DFT results

Fe5Al2Si (Fmmm, no. 69), Ga-on-Al substitution (Ga_Al), 1 out of 8 by r²SCAN (remark: doubtful: the cells may be in different spin or electronic states, so their differences needn't come from the stated change) → substitution energy E_sub -0.18 eV
Hf3TiN (Pm-3m, no. 221) by GGA-PBEsol → Poisson's ratio (Voigt–Reuss–Hill average) 0.254, v_L (polycrystal) 4.967 km s⁻¹, isotropic aggregate V_S 2.852 km s⁻¹, θ_D from elastic constants 366.2 K